{"formula": "Li₂Cu₂TeO₆", "sg": "C2/m, no. 12", "xc": "DFT-PBEsol", "formation enthalpy [eV/atom]": -1.21}
{"formula": "PbSi₆C", "sg": "P1, no. 1", "xc": "vdW-DF-cx", "mean density of states in a window of roughly ±0.2 eV centred on EF [states/eV per atom]": 0.193}
{"formula": "Co₂Pd", "sg": "P3̄m1, no. 164", "xc": "DFT-PBE", "magnetic moment [μB/atom]": 1.24}
{"formula": "SnPb₃Se₂Te₂", "sg": "Pm, no. 6", "xc": "SevenNet-0 (machine-learned potential)", "formation enthalpy [eV/atom]": -0.46}